Calculated properties

At the DFT-LDA level, Eu1 Pb3 (space group P4/mmm) (remark: doubtful) shows a density of states within about 0.4 eV of the Fermi level of 0.433 states/eV per atom.

At the DFT-LDA level, WMo3Te8 (space group Imm2) shows a volume of 24.5 Å³ per atom.